Calculated properties

Calculations on the reaction H2(g) + C2H5* → H* + C2H6(g) (exchange with a surface group; the molecule's H atom bonds to the surface group's C atom, and the rest of the molecule stays on the surface) at a surface Ga atom on otherwise clean GaN(112̄0) surface (adjacent N-H group, surface supercell of 1.14 nm²) with r²SCAN+rVV10 yield a QTAIM (Bader) charge of the reacting C atom at the transition state of -0.59 e.